Q: What does r2SCAN meta-GGA give for a magnesium-on-gallium substitution complexed with a gallium monovacancy (Mg_Ga–V_Ga) in beta-Ga₂O₃ (space group C2/m, no. 12) (on two Ga sites with 4 and 6 O neighbours (mean bond lengths 1.84 and 2.00 Å, respectively), total moment 1 μB at q = +1 and 2 μB at q = 0, metastable geometry at q = +1 and 0) (remark: the same atoms are lower as another defect; may be a broken-symmetry spin state; one charge is never the lowest (negative U); the pair isn't bound at some charges; from an extrapolated curve; such values missed their lab check)?
A: The reorganisation energy λ for q = +1, starting at the q = 0 equilibrium geometry is 0.75 eV and the Huang–Rhys factor in charge state +1, starting from the geometry of charge state 0 is 20.

Q: What does r2SCAN meta-GGA give for a hydroxyl's O at interstitial H (charge +1) in amorphous indium gallium zinc oxide with an atomic ratio of In:Ga:Zn = 2:3:1 (remark: such values missed their lab check; a learned potential made the glass; some sites aren't minima in HSE06; some sites include a lasting rearrangement of the glass)?
A: The mean magnitude of the ¹⁷O quadrupolar coupling constant C_Q over 34 sites is 5.58 MHz, the smallest magnitude of C_Q = e²qQ/h for ¹⁷O among 34 sites is 3.47 MHz, the unsigned ¹⁷O QCC (C_Q), max. over 34 sites is 7.67 MHz, the standard deviation (1σ) of the magnitude of the ¹⁷O quadrupolar coupling constant C_Q over 34 sites is 0.83 MHz, the average of abs(C_Q) for oxygen-17 over the 4 sites where it is bound to 2 Ga is 5.88 MHz and the mean abs(C_Q) of ¹⁷O bonded to 2 In and 1 Zn (3 sites) is 4.25 MHz.

Q: What does optB86b-vdW on r²SCAN geometries give for tantalum diffusion by exchange with a vacancy in Pd₂Si (space group P-62m, no. 189) (on the Pd sublattice, in a pair with one Pd vacancy) (remark: not checked against measurements)?
A: The E_b(solute–vacancy), with E_b > 0 for attraction is 0.17 eV.

Task: estimate the HSE06 (partly with r²SCAN force constants) + T-matrix result for a tantalum-on-aluminum substitution (Ta_Al) in 2H-AlN (neutral defect with 2 unpaired electrons) (remark: not checked against measurements; leaves out scattering by the defect's spin or reorientation).
Answer: lowest resonant phonon-scattering frequency, sharp or broad, from the scattering phase shifts 2.9 THz

Q: What does PBEsol on r²SCAN geometries give for Ga impurity in TiSi₂ (space group Cmcm, no. 63) (chemical-potential range limited by precipitation of the pure elements or by vacancies forming spontaneously, without other compounds as competing phases) (remark: not checked against measurements)?
A: The equilibrium activation energy for diffusion by the interstitial mechanism, relative to its most stable site (Ti-rich limit) is 6.29 eV and the equilibrium activation energy for diffusion by the interstitial mechanism, relative to its most stable site (Si-rich limit) is 5.29 eV.

Q: What does r2SCAN meta-GGA give for GaN (P63mc) at a doping level of 2.7×10²¹ cm⁻³ (6.25% substitution of Ga by B) (neutral dopants arranged periodically, cell fixed to the undoped r2SCAN cell) (remark: not checked against measurements)?
A: The mean stress-free linear lattice strain is -1.100 %, the c-axis lattice strain upon cell relaxation is -1.186 %, the strain normal to the c axis if the cell were allowed to relax is -1.057 %, the lattice strain Δa/a_0 normalised by the number of dopant atoms per unit volume is -4.00 Å³ and the computed ΔE_g from dopant-induced strain only is 0.226 eV.

Task: estimate the r2SCAN meta-GGA result for a Ga atom (bonded to 5 O; to 4 O without the defect; 3.68 Å from the defect) at an O vacancy holding one H (charge +1; as H on metal; the missing O was bonded to 3 Ga; nearest metals Ga at 1.8 Å, Ga at 2.0 Å, Ga at 2.1 Å, Ga at 3.1 Å and Ga at 3.6 Å) in amorphous In-Ga oxide (In:Ga = 1:5) (remark: such values missed their lab check; a learned potential made the glass).
Answer: ⁷¹Ga NMR quadrupolar coupling parameter C_Q 28.7 MHz and electric-field-gradient (EFG) asymmetry η 0.71

Q: What does LAK on r²SCAN geometries give for an O atom (bonded to 3 In and 1 Ga; 3.99 Å from the defect) at interstitial H (charge +1; as a hydroxyl; nearest metals Ga at 2.3 Å, Zn at 2.5 Å, Ga at 2.7 Å, In at 2.7 Å and Ga at 3.0 Å) in amorphous In-Ga-Zn oxide (In:Ga:Zn = 3:2:1) (remark: such values missed their lab check; a learned potential made the glass)?
A: The C_Q(¹⁷O) is 2.81 MHz.

Task: estimate the HSE06 + one-dimensional multiphonon theory result for a vacancy of La in hexagonal La2O3 (space group P-3m1) (net spin 1 μB at charge 0 and 0 μB at charge -1, in a metastable form at charge 0) (remark: the same atoms are lower as another defect; the host also self-traps holes; from an extrapolated curve; other routes probably dominate; such values missed their lab check badly, and real capture can be far faster).
Answer: hole capture cross-section σ_p at 300 K via direct multiphonon emission, defect charge q = -1 before capture 6.3e-15 cm², hole capture cross-section σ_p at 450 K via direct multiphonon emission, defect charge q = -1 before capture 5e-15 cm², hole trapping coefficient at 300 K via direct multiphonon emission, trap charge state -1 prior to capture 4.9e-08 cm³/s and activation energy of the hole capture cross section near 300 K for charge state -1 -0.01 eV

Q: What does ωB97M-V//ωB97X-D3(BJ) give for the gas-phase ligand exchange CrO2Cl2 + Al(N(CH3)2)3 → CrO2(N(CH3)2)Cl + Al(N(CH3)2)2Cl?
A: The Eckart tunnelling factor κ at 100 °C for the highest TS is 1, the Eckart tunnelling factor κ at 200 °C for the highest TS is 1, the Eckart tunnelling factor κ at 300 °C for the highest TS is 1 and the Eckart tunnelling factor κ at 400 °C for the highest TS is 1.

Task: estimate the r²SCAN-D4/SMD//B3LYP-D4 result for the aqueous cleavage of the Si-O bond of SiF-O at a corner of the cube Si8O12, whose other corners bear H (a cluster model of SiO2) by water (microsolvated by 3 additional waters, in pure water, associative channel) (remark: this method missed its lab check).
Answer: ΔG‡ at 25 °C (maximum rise in G from the reactants or any prior minimum) 58.6 kJ mol⁻¹ and lg(k/s⁻¹) per bond from Eyring theory in pure H2O at 25 °C 2.5

Q: What does LAK ΔSCF on r²SCAN geometries give for an In atom (neighbours O at 2.07, 2.08 and 2.09 Å; H at 1.71 Å; nearest metal Zn at 3.05 Å; 1.71 Å from the defect) at an O vacancy holding one H (charge -1; as H on metal; the missing O was bonded to 3 In and 1 Ga; nearest metals Ga at 1.6 Å, In at 1.8 Å, In at 2.3 Å, In at 2.7 Å and In at 3.4 Å) in amorphous indium gallium zinc oxide with an atomic ratio of In:Ga:Zn = 3:1:1 (remark: not checked against measurements; a learned potential made the glass; metals trap two of the electrons, and in HSE06 such forms are almost never as stable as charge +1; without the cell's charged background, about 0.2 eV higher per unit of positive charge)?
A: The ΔE_B(In 3d) with respect to the pristine-film In average is -0.11 eV.

Task: estimate the HSE06 hybrid DFT result for a Si dangling bond (backed by two Si and one Ge, a centre of the Pb family) with added O near the interface of SiO₂/Si₀.₇₅Ge₀.₂₅(001) strained to Si (depth in Si₀.₇₅Ge₀.₂₅ = 0.9 Å, relative to interface 1) (remark: one site in one model; shallow levels aren't counted; a lower structure may be missing; the passivant also bonds to other atoms; includes a wider rearrangement of the stack; its rebonding leaves an atom further out short of a bond).
Answer: thermodynamically stable charge state for E_F at the Si₀.₇₅Ge₀.₂₅ valence band maximum 1 e and stable defect charge state at E_F = E_C of Si₀.₇₅Ge₀.₂₅ -1 e

Task: estimate the DFT (PBEsol) result for Ga migration by the interstitial mechanism in zinc-blende InP (space group F-43m) (path: the lowest for long-range travel, charge +1) (remark: the same calculation in r2SCAN missed its lab check).
Answer: pressure derivative of the migration barrier, dE_m/dP 2.2 Å³, biaxial strain sensitivity of the activation energy for migration, (001) plane, tension positive -8 meV/%, smallest signed change in migration barrier per unit tensile strain over all orientations, uniaxial stress along [110] -37 meV/% and largest (most positive) strain coefficient of the migration energy among orientations, under uniaxial tension along [110] 29 meV/%

Q: What does r2SCAN meta-GGA give for aluminum at a substitutional site complexed with platinum at a substitutional site (Al_Si–Pt_Si) in diamond cubic Si (space group Fd-3m, no. 227) (spin-polarized, total moment 1 μB at charge state 0 and 0 μB at charge state -1) (remark: the spin is unsure; this method missed its lab check)?
A: The (0/1-) thermodynamic transition level above the valence band edge is 0.50 eV and the (0/1-) thermodynamic transition level below the conduction band edge is 0.27 eV.

Q: What does RPBE//r²SCAN+rVV10 give for the reaction H2O(g) → OH* + H* (dissociative adsorption; OH goes to the Al atom and H to the Sb atom) at two bonded surface atoms (bare Al and bare Sb) on clean AlSb(110) (1.61 nm² cell) (remark: r2SCAN+rVV10 missed its lab check on barriers)?
A: The activation barrier from the adsorbed state is 1.02 eV, the ΔE‡ measured from the infinitely separated reactants is 0.31 eV and the backward reaction barrier is 0.80 eV.

Q: What does HSE06 ΔSCF on r²SCAN+rVV10 geometries give for a C atom (bonded to H, O and 2 C) of intact adsorbed AlMe2(OiPr) on clean monoclinic HfO₂(001) slab (adsorbed at a surface density of 0.95 × 10¹⁴ per cm²) (remark: its lab check passed, but had no case like this; the surface is metastable, as it has a lower form; at best metastable, as a reacted form is lower; a bond of the surface opens)?
A: The C 1s core-level binding energy (CLBE, from the surface's pre-adsorption vacuum level, aligned to one measured peak) is 292.19 eV.

Task: estimate the r2SCAN meta-GGA result for interstitial O next to a vacancy of Y in Al2Y (space group Fd-3m) (remark: not checked against measurements).
Answer: defect formation energy relative to the lowest-energy O site at the Al-rich limit where a native defect becomes spontaneous 0.19 eV, defect formation energy relative to the lowest-energy O site at the Y-rich limit where a native defect becomes spontaneous 2.88 eV and ΔE_f relative to the most stable O site (midpoint chemical potentials) 1.54 eV

Task: estimate the LC-ωPBE-D3(BJ)/SMD//B3LYP-D4 result for Si–O bond cleavage in Si(OSiH₃)(OH)₂-OSiH₃ (a cluster model of SiO₂) by H₃PO₄ in aqueous solution (2 extra explicit H2O, [etchant] = 1 M, associative pathway) (remark: this method missed its lab check; in ωB97M-V/SMD it lies below a neighboring minimum, so is no barrier from that side).
Answer: Gibbs free energy of TS3 (Si-O bond cleavage) relative to the separated reactants at 25 °C 57.9 kJ mol⁻¹

Q: What does G0W0@ωB97X-D3(BJ)//ωB97X-D3(BJ) give for gaseous n-C5H12 (name: pentane)?
A: The E_B of occupied level 1 (numbered from the HOMO, degenerate levels grouped) is 11.5 eV, the E_B of occupied level 2 (numbered from the HOMO, degenerate levels grouped) is 11.8 eV, the E_B of occupied level 3 (numbered from the HOMO, degenerate levels grouped) is 11.9 eV, the E_B of occupied level 4 (numbered from the HOMO, degenerate levels grouped) is 12.3 eV, the E_B of occupied level 5 (numbered from the HOMO, degenerate levels grouped) is 12.7 eV and the E_B of occupied level 6 (numbered from the HOMO, degenerate levels grouped) is 13.5 eV.

Task: estimate the HSE06 on r²SCAN geometries result for an O atom (bonded to 3 In; 3.24 Å from the defect) at an O vacancy holding two H (charge 0; as two H on metals; the missing O was bonded to 1 In and 2 Ga; nearest metals Ga at 2.0 Å, Ga at 2.1 Å, In at 2.4 Å, In at 2.9 Å and Ga at 3.6 Å) in amorphous indium-gallium oxide (2:1 In:Ga) (remark: such values missed their lab check; a learned potential made the glass).
Answer: C_Q(¹⁷O) 4.18 MHz

Q: What does PBEsol on r²SCAN geometries give for Sn migration by the vacancy mechanism in Ti3SiC2 (space group P63/mmc) (on Si's site, paired with a vacancy of Si) (remark: the same calculation in r2SCAN missed its lab check)?
A: The activation energy of diffusion at a fixed vacancy concentration is 0.87 eV.

Task: estimate the r2SCAN meta-GGA result for an In atom (bonded to 5 O and 1 H; to 6 O without the defect; 2.02 Å from the defect) at an O vacancy holding one H (charge -1; as H on metal; the missing O was bonded to 4 In; nearest metals In at 1.9 Å, In at 2.2 Å, In at 2.4 Å, In at 2.4 Å and In at 3.4 Å) in amorphous In2O3 (remark: such values missed their lab check, which had only other elements; a learned potential made the glass; it may ionize in a larger cell; metals trap two of the electrons, and in HSE06 such forms are almost never as stable as charge +1; includes a lasting rearrangement of the glass).
Answer: C_Q (e²qQ/h) of ¹¹⁵In -275 MHz and electric-field-gradient (EFG) asymmetry η 0.62

Q: What does ωB97M-V/SMD//B3LYP-D4 give for the first transition state in the aqueous cleavage of the Si-As bond of SiH2(OH)-AsH2 (a cluster model of arsenic-doped silicon) by water (helped by H3PO4) (3 further explicit waters, etchant at 1 mol/L, direct path with no adduct; at this point: H transfer)?
A: The Wiberg bond order between the central Si and the leaving As is 0.88, the intrinsic atomic orbital partial charge on the central silicon atom is 1.02 e and the IAO-derived partial atomic charge on the As being displaced is 0.25 e.

Q: What does r²SCAN+rVV10 with HSE06 band edges give for an iridium-on-aluminum substitution (Ir_Al) in ordered AlSb₀.₇₅As₀.₂₅ (space group P-43m, no. 215) (alloy with ordered site occupancies)?
A: The minimum stable charge q_min is -1 e.

Q: What does HSE06 hybrid DFT give for a gallium-on-silicon substitution complexed with a nitrogen-on-carbon substitution (Ga_Si–N_C) in 4H-SiC (most stable geometry for each charge state) (remark: not checked against measurements)?
A: The lowest principal value of the force dipole tensor at defect charge q = 0 (positive when it dilates the crystal) is 2.1 eV, the intermediate eigenvalue of the elastic dipole tensor in charge state 0 (positive for lattice expansion) is 2.1 eV and the P_1 in the 0 charge state (elastic dipole principal values ordered P_1 ≥ P_2 ≥ P_3, positive for dilatation of the crystal) is 2.3 eV.

Task: estimate the ωB97M-V/SMD//B3LYP-D4 with no outer waters result for the aqueous conversion of [WO2(C3H3O4)2(H2O)] (distorted octahedral, singlet, ligand bound by 3 carboxyl O, protonated at carboxyl O ×2) to [WO2(C3H3O4)(C3H4O4)(OH)] (octahedral, singlet, ligand bound by 3 carboxyl O, protonated at carboxyl O ×3) (balanced by liquid water; ligand, in any protonation state: malonate) (remark: not checked against measurements).
Answer: standard Gibbs energy difference (products − reactants) at 25 °C -10.5 kJ mol⁻¹

Task: estimate the B2GP-PLYP-D3(BJ)//ωB97X-D3(BJ) result for the gas-phase dissociative electron attachment e⁻ + MnCp(CO)2(N2) → Mn(CO)2(N2) + Cp⁻ (remark: not checked against measurements; the double hybrid and the other functionals disagree; spin-contaminated).
Answer: thermochemical reaction threshold ΔE(0 K) 4.35 eV

Q: What does r2SCAN meta-GGA give for an O atom (bonded to 4 Zn; 3.44 Å from the defect) at an O vacancy (charge 0; the missing O was bonded to 1 In, 2 Ga and 1 Zn; nearest metals In at 1.6 Å, Ga at 2.0 Å, Zn at 2.1 Å, Ga at 2.2 Å and Zn at 3.6 Å) in amorphous indium gallium zinc oxide with an atomic ratio of In:Ga:Zn = 1:3:2 (remark: such values missed their lab check; a learned potential made the glass)?
A: The C_Q(¹⁷O) is -2.16 MHz and the electric-field-gradient (EFG) asymmetry η is 0.15.

Task: estimate the PBEsol ΔSCF on HSE06 geometries result for a Si atom (bonded to 3 O at 1.64 Å and 1 Si at 2.41 Å; 1.4 Å from the defect's centre; 2.6 Å into the amorphous SiO2 from the interface at the Si face (0001) of 4H-SiC) at an O vacancy (charge +2; 2.7 Å into the amorphous SiO2 from the interface at the Si face (0001) of 4H-SiC) in a stack of 4H-SiC with SiO₂ films on its polar faces (remark: atoms' shifts narrowly missed their lab check; one small model of the interface; the frozen core made Si's shifts 12% too large in test molecules; includes this model's interface dipole; not converged with the cell's size).
Answer: ΔE_B(Si 2p) relative to the mean E_B inside the 4H-SiC without the defect 1.96 eV and initial-state component of the Si 2p binding-energy shift, referenced to the average peak position inside pristine 4H-SiC 1.00 eV

Q: What does r²SCAN+rVV10 on rescaled r²SCAN geometries give for diffusion of interstitial helium in TaN (space group P-62m, no. 189) (remark: not checked against measurements)?
A: The activation barrier for 3D migration neglecting zero-point vibrational energy is 2.74 eV and the E_m for 3D diffusion (incl. r2SCAN ZPE) is 2.79 eV.

Q: What does PBEsol + Kubo-Greenwood give for randomly placed F atoms on Rh sites in Rh (space group Fm-3m) (2.9 per 100 lattice sites, atoms at rest, averaged over directions) (remark: many defects may have changed form on relaxing)?
A: The residual resistivity ρ_0 is 10.8 μΩ-cm and the ρ_res/c (c = defect concentration) is 3.7 μΩ cm per % of sites.